Simulation summary

formula; space group; theory; bulk elastic modulus [GPa]
La2FeReN6; No. 225; DFT-r2SCAN; 226